Simulation summary

We ran DFT-r2SCAN on F segregant at the Σ11 (113)[11̄0] STGB in fcc Al (lowest-energy interstitial site, one solute atom per 0.93 nm²) (remark: this method missed its lab check) and found that its segregation energy from its most stable form, off the lattice sites beside an empty Al site, in bulk Al (negative if bound) is -0.25 eV.